* Ga3InN2As2 (P3m1): DFT (PBEsol) VRH shear modulus G 38.09 GPa, Hill Young's modulus EH 99.85 GPa, C11 137.6 GPa, C12 53.34 GPa, C13 55.72 GPa, C33 196.2 GPa
* zirconium titanium oxide Zr2TiO6 (P4_2/mnm), (100) surface plane, 9.5 Å slab: HISS ionisation energy 9.3 eV
* perovskite CaRbH3: AM05 calculated largest energy gap near the Fermi level 3.135 eV, calculated HOMO-LUMO gap 3.135 eV
* ordered ScTe0.5S0.5 (P6_3/mmc), (11-20) surface plane, 9.5 Å slab: r2SCAN+SOC vacuum work function 3.3 eV